First-principles data

crystal  space group  functional  formation energy [eV per atom]  experiment
BaPb2F6  Pnma  HSEsol  -2.92  -
Zn3H2Cl4  Fdd2  r2SCAN  -0.90  -
tin technetium oxide Sn2TcO6  P4_2/mnm  r2SCAN  -1.78  -
SiI3  R-3  r2SCAN+D4  -0.41  -
cesium manganese vanadium fluoride Cs2MnVF6  P-6m2  r2SCAN+U  -3.02  -
iron vanadium oxide Fe3VO6  R-3  r2SCAN+U  -1.91  -
intermetallic TaSn2  Fddd  PBE  -0.01  -
rubidium manganese fluoride Rb4Mn3F11  P4mm  r2SCAN+U  -2.98  -
barium iron oxide BaFe2O4  C2  PBE  -1.85  -
calcium scandium hafnium oxide CaSc2HfO6  R3  r2SCAN  -3.71  -
LaPI  P2_1/c  r2SCAN+rVV10  -1.58  -
CsSH  P4mm  r2SCAN  -0.92  CsSH (Pm-3m): formation enthalpy = -263.2 kJ/mol
lithium yttrium copper oxide LiYCu2O4  I4_1/a  r2SCAN  -1.57  -
Bi6Cd3Te2Cl8  C2/m  r2SCAN+rVV10  -0.86  -
CsHSO4  P1  r2SCAN  -1.66  CsHSO4 (P21/c): formation enthalpy = -274 kcal/mol (298 K)
rubidium zinc antimonide RbZn2Sb2  I4/mmm  PBE  -0.26  -